{"formula": "corundum-type V2O3", "sg": "R-3c, no. 167", "case": "(10-11) facet, 4.0 Å slab", "xc": "SevenNet-l3i5 (machine-learned potential)", "specific surface energy [J/m²]": 1.7}